When SnSe, doped with 10^17.5 cm⁻³ Li, grown at 400 °C with anion share 1 is calculated with VASP (PBEsol) (remark: an upper limit), the log10 of the compensating charge density in cm⁻³ is 12.

We ran VASP (PBEsol with hybrid band edges) on Nb-doped WS2 (10^20.46 cm⁻³) grown at 1100 °C with an anion share of 0.92 (remark: an upper limit) and found that its log10 of the compensating charge density in cm⁻³ is 12.

When N-doped Cu2O (10^17 cm⁻³) grown at 630 °C with an anion share of 0 is calculated with VASP (PBEsol with hybrid band edges), the log10 of the compensating charge density in cm⁻³ is 17.5.

We ran HSE (25% exact exchange in Si, 33% in Ge) defect energies in mass action on Si grown at 850 °C and doped with Ga to 10^18.4 cm⁻³ (remark: an upper limit) and found that its log10 of the compensating charge density in cm⁻³ is 12.

When SnS, doped with 10^18.56 cm⁻³ Na, grown at 300 °C with anion share 1 is calculated with VASP (PBEsol with hybrid band edges) (remark: an upper limit), the log10 of the compensating charge density in cm⁻³ is 12.

When cubic (3C) SiC with aluminum doping of 10^16.5 cm⁻³, grown at 1200 °C and anion share 1 is calculated with VASP (PBEsol with hybrid band edges) (remark: an upper limit), the log10 of the compensating charge density in cm⁻³ is 12.

We ran HSE (33% exact exchange) defect energies in mass action on As-doped ZnTe (10^16.15 cm⁻³) grown at 550 °C with an anion share of 0.5 (remark: an upper limit) and found that its log10 of the compensating charge density in cm⁻³ is 12.

We ran our DFT code (r²SCAN) on WS2 incorporating 25% MoS2 and 10^20.62 tantalum atoms per cm³, grown at 800 °C with anion share 1 under a hydrogen pressure of 10^−4 bar and subsequently heat-treated at 675 °C (remark: hydrogen from H2 or its compound with the anion, whichever gives it the lower chemical potential; an upper limit) and found that its log10 of the compensating charge density in cm⁻³ is 12.

When CuAlO2, doped with 10^18.5 cm⁻³ Mg, grown at 900 °C with anion share 1 and copper share 1 is calculated with VASP (PBEsol with hybrid band edges), the log10 of the compensating charge density in cm⁻³ is 17.4 and the chemical-potential supersaturation is -0.434 eV.

When Nb-doped MoTe2 (10^19.5 cm⁻³) grown at 650 °C with an anion share of 0.3 is calculated with HSE06 defect energies in mass action (remark: an upper limit), the log10 of the compensating charge density in cm⁻³ is 12.

We ran HSE (25% exact exchange in Si, 33% in Ge) defect energies with mass action on Ge, doped with 10^20.2 cm⁻³ Ga, grown at 650 °C (remark: an upper limit) and found that its log10 of the compensating charge density in cm⁻³ is 12.

We ran VASP (PBEsol) on aluminum-doped GeO2 with a dopant concentration of 10^15.2 cm⁻³, annealed at 950 °C after growth at 950 °C, an anion share of 1 and a hydrogen partial pressure of 10^0 bar (remark: hydrogen from H2 or its compound with the anion, whichever gives it the lower chemical potential; an upper limit) and found that its log10 of the compensating charge density in cm⁻³ is 12.

When zinc-doped GaAs with a dopant concentration of 10^17.4 cm⁻³, annealed at 400 °C after growth at 700 °C, an anion share of 0.38 and a hydrogen partial pressure of 10^−1 bar is calculated with HSE (33% exact exchange) defect energies with PBEsol corrections in mass action (remark: an upper limit), the log10 of the compensating charge density in cm⁻³ is 12.

When a diamond (C) crystal grown at a temperature of 1700 °C with 10^19.97 boron atoms per cubic centimeter is calculated with VASP (PBEsol) (remark: an upper limit), the log10 of the compensating charge density in cm⁻³ is 12.

When Ga-doped (10^19.4 cm⁻³) SiGe with x_Ge = 37% and a growth temperature of 750 °C is calculated with HSE (25% exact exchange in Si, 33% in Ge) defect energies with mass action (remark: an upper limit), the log10 of the compensating charge density in cm⁻³ is 12.

We ran VASP (PBEsol with hybrid band edges) on InAs incorporating 47% GaAs and 10^16.1 zinc atoms per cm³, grown at 500 °C with anion share 0.2 under a hydrogen pressure of 10^−1 bar and subsequently heat-treated at 400 °C (remark: an upper limit) and found that its log10 of the compensating charge density in cm⁻³ is 12.

We ran our DFT code (r²SCAN) on GaSb:Be (43% GaAs, [Be] = 10^19.18 cm⁻³, growth temperature 400 °C, anion share 0.65) (remark: an upper limit) and found that its log10 of the compensating charge density in cm⁻³ is 12.

We ran VASP (PBEsol) on Cu-doped ZnTe (10^17 cm⁻³) grown at 400 °C with an anion share of 1 (remark: an upper limit) and found that its log10 of the compensating charge density in cm⁻³ is 12.

We ran HSE06 defect energies in mass action on Nb-doped MoS2 (10^19 cm⁻³) grown at 700 °C with an anion share of 0.7 (remark: an upper limit) and found that its log10 of the compensating charge density in cm⁻³ is 12.

We ran HSE (33% exact exchange) defect energies in mass action on GaSb, doped with 10^18.8 cm⁻³ Zn, grown at 400 °C with anion share 0.6 (remark: an upper limit) and found that its log10 of the compensating charge density in cm⁻³ is 12.

We ran HSE (33% exact exchange) defect energies with mass action on CuInSe2:Mg ([Mg] = 10^18 cm⁻³, growth temperature 950 °C, anion share 1, Cu share 1) and found that its log10 of the compensating charge density in cm⁻³ is 18.18, its log₁₀ of the solubility C_sol in cm⁻³ is 20.90 and its chemical-potential supersaturation is -0.737 eV.

We ran our DFT code (r²SCAN) on GaAs with 30% GaSb, doped with 10^18.5 cm⁻³ Be, grown at 600 °C with anion share 0.5 (remark: an upper limit) and found that its log10 of the compensating charge density in cm⁻³ is 12.

We ran HSE06 defect energies with mass action on WSe2:Nb (40% MoSe2, [Nb] = 10^20.6 cm⁻³, growth temperature 1100 °C, anion share 0.65) (remark: an upper limit) and found that its log10 of the compensating charge density in cm⁻³ is 12.

We ran our DFT code (r²SCAN) on Nb-doped WSe2 (10^19.8 cm⁻³) grown at 600 °C with an anion share of 0.1 (remark: an upper limit) and found that its log10 of the compensating charge density in cm⁻³ is 12.

We ran our DFT code (r²SCAN) on magnesium-doped GaAs with a dopant concentration of 10^16.4 cm⁻³, annealed at 400 °C after growth at 600 °C, an anion share of 0.2 and a hydrogen partial pressure of 10^−1 bar (remark: an upper limit) and found that its log10 of the compensating charge density in cm⁻³ is 12.

When GaAs, doped with 10^15.5 cm⁻³ C, grown at 550 °C with anion share 0.42 is calculated with VASP (PBEsol) (remark: an upper limit), the log10 of the compensating charge density in cm⁻³ is 12.

When silver-doped SnS with a dopant concentration of 10^15.6 cm⁻³, annealed at 250 °C after growth at 300 °C, an anion share of 1 and a hydrogen partial pressure of 10^0 bar is calculated with VASP (PBEsol with hybrid band edges) (remark: hydrogen from H2 or its compound with the anion, whichever gives it the lower chemical potential; an upper limit), the log10 of the compensating charge density in cm⁻³ is 12.

When CdTe:Sb (25% ZnTe, [Sb] = 10^17.75 cm⁻³, growth temperature 1000 °C, anion share 0.2) is calculated with VASP (PBEsol with hybrid band edges), the log10 of the compensating charge density in cm⁻³ is 17.23 and the chemical-potential supersaturation is -0.479 eV.

When Si–5% Ge alloy with zinc doping of 10^15.4 cm⁻³, grown at 700 °C and a hydrogen partial pressure of 10^0 bar is calculated with our DFT code (r²SCAN) (remark: an upper limit), the log10 of the compensating charge density in cm⁻³ is 12.

We ran HSE (33% exact exchange) defect energies in mass action on SnS with 10% SnSe, doped with 10^17.8 cm⁻³ Na, grown at 300 °C with anion share 0.85 (remark: an upper limit) and found that its log10 of the compensating charge density in cm⁻³ is 12.

When Si, doped with 10^18.6 cm⁻³ B, grown at 1150 °C is calculated with our DFT code (r²SCAN) (remark: an upper limit), the log10 of the compensating charge density in cm⁻³ is 12.

When 4H-SiC, doped with 10^17.7 cm⁻³ Al, grown at 1550 °C with anion share 1 and 10^−1 bar of hydrogen, annealed at 1200 °C is calculated with HSE06 defect energies in mass action (remark: hydrogen from H2 or its compound with the anion, whichever gives it the lower chemical potential; an upper limit), the log10 of the compensating charge density in cm⁻³ is 12.